First-principles data

- monoclinic zirconium dioxide (space group P21/c), Cl_O–Al_Zr pair, charge -1, spin 1/2, on the O site with 3 Zr at a mean 2.09 Å, about C1 symmetry, nucleus: Zr with 7 O at 2.03 to 2.33 Å, 3.96 Å from the atom with the most spin: DFT-HSE06 (remark: not checked against measurements) quadrupolar coupling constant of ⁹¹Zr -32.0 MHz, electric field gradient asymmetry parameter 0.32